Formula; Symmetry; System; Functional; Remark; Result
BiInRh (110) surface; F-43m, cubic; d_slab = 6.8 Å; r²SCAN; -; "mean distance to the nearest neighbour 2.739 Å; distance between the film's outermost nuclei 4.755 Å; shortest distance between two atoms 2.665 Å"
Al2CNb3 (001) surface; P4_132, cubic; d_slab = 8.8 Å; DFT-LDA; -; work function 4.19 eV
La6S2SeTe3; C2/m, monoclinic; -; r²SCAN; -; volume 30.2 Å³ per atom
Ag2ScZn (110) surface; P4mm, tetragonal; d_slab = 7.0 Å; DFT-LDA; -; work function 3.76 eV
AlC2GeTi4; P-6m2, hexagonal; V_Ge⁰ center, 32-atom cell, μi = μi(pure element); r²SCAN; -; defect formation energy 2.25 eV
MgMn2F6; R-3; (0001) surface, 15.2 Å film; GGA-PBEsol; doubtful: the cell's symmetry or starting geometry may have kept it from a lower structure; surface energy 0.42 J/m²
double perovskite Ca2FeOsO6; P21/c; -; r²SCAN; -; largest spin moment on one atom 4.040 μB
ordered In0.5Al0.5Cl3; C2, monoclinic; 2D sheet, layer count 3; r2SCAN+D3(BJ); -; electron affinity 3.79 eV
Ca2BiSbO6; R-3; -; GGA-PBEsol; -; "mean electronic relative permittivity 4.993; long-wavelength refractive index (mean over directions) 2.234"
InPd5Sc6; C2/m, monoclinic; V_Pd⁰ center (site 3 of 3), 24-atom simulation cell; r2SCAN+SOC; -; density of states within about 0.4 eV of the Fermi level 0.667 states/eV per atom
AgCu2Pt9; P4/mmm, tetragonal; V_Pt⁰ center (site 4 of 4), 48-atom cell, μi = μi(pure element); SevenNet-l3i5 (machine-learned potential); -; defect formation energy 0.89 eV
MoS3SeV; P1, triclinic; Ta_Mo center (next to 4 S and 2 Se), substitution level 1/4; TASK; -; "density of states within about 0.4 eV of the Fermi level 0.287 states/eV per atom; spin polarisation near the Fermi level -43.37 %; net spin moment of the cell 4.243 μB; largest spin moment on one atom 1.298 μB"
Ir2La3PtSn3; P31m, trigonal; -; r²SCAN; -; density of states within about 0.4 eV of the Fermi level 0.451 states/eV per atom
MgSc3Zn (110) surface; Cmcm, orthorhombic; d_slab = 9.1 Å; HSE; -; computed band gap 0.00 eV
Ge4Ni3PtRu3; P3m1, trigonal; O_i⁰ center, 33-atom cell, μi = μi(pure element); SOGGA; doubtful: it includes the strain energy of another functional's geometry; defect formation energy -1.91 eV
Cu2MoPt3; P4/mmm, tetragonal; -; GGA-PBEsol; without LO-TO splitting; top optical phonon 239 cm⁻¹
LaSiZn3; I4mm, tetragonal; Zn_Si⁰ center, 25-atom simulation cell; r2SCAN+SOC; -; density of states within about 0.4 eV of the Fermi level 0.339 states/eV per atom
α-NbPd3; -; Ti_Pd center (site 2 of 2), substitution level 1/27; GGA-PBEsol; -; density of states within about 0.4 eV of the Fermi level 0.645 states/eV per atom
OSc3Sn; C2/m, monoclinic; Bi_Sn center, substitution level 1/6; r²SCAN; -; density of states within about 0.4 eV of the Fermi level 0.741 states/eV per atom
Cu2PdSe4; Imma, orthorhombic; V_Pd⁰ center, 28-atom simulation cell; GGA-PBEsol; -; density of states within about 0.4 eV of the Fermi level 0.585 states/eV per atom
Ni2CuSn4; R-3m; -; r²SCAN; -; density of states within about 0.2 eV of the Fermi level 0.320 states/eV per atom
Hf2MoPd (110) surface; P4/mmm, tetragonal; d_slab = 7.0 Å; HSE; doubtful: it includes the strain energy of another functional's geometry; surface energy 2.21 J/m²
Hf2NiTi; P4/mmm, tetragonal; -; LAK; -; computed band gap 0.00 eV
Cu2Al3; P-3m1; -; optB86b-vdW; -; density of states within about 0.4 eV of the Fermi level 0.265 states/eV per atom